Computed values

Formula & Symmetry & Case & Functional & Result \\
\hline
hafnium zirconium tin nitride HfZrSnN & #187 & neutral Sn$_\text{Zr}$ defect, 32-atom host supercell & SG4 & density of states within about 0.4 eV of the Fermi energy 0.441 states/eV per atom \\
hafnium zinc gallium nitride Hf$_4$ZnGaN$_2$ & #187 & Hg$_\text{Zn}$ defect, site fraction 1/4 & BEEF-vdW & substitution energy E$_{sub}$ 0.34 eV \\